DFT results

Task: estimate the ωB97X-D3(BJ) result for the transition structure for formation of Sn(C2H5)3(CH3) and Zn(C2H5)(CH3) via gas-phase ligand exchange of Sn(C2H5)2(CH3)2 with Zn(C2H5)2 (on the S = 0 spin surface).
Answer: distance between the Zn and C atoms of the bond being made 2.11 Å and Mayer bond order of the forming Zn-C bond 0.66

Task: estimate the ωB97X-D3(BJ) result for the gas-phase reaction Zn(C2H5)(OH) + H2O → Zn(OH)2 + C2H6.
Answer: reacting Zn-C bond length in reactant 1 1.94 Å, MBO of the reacting Zn–C bond in reactant 1 1.04, Zn partial charge in the first reactant (Hirshfeld scheme) 0.53 e, d(H–O) of the reacting bond in the second reactant 0.96 Å and H–O Mayer bond order in the second reactant (reacting bond) 1.00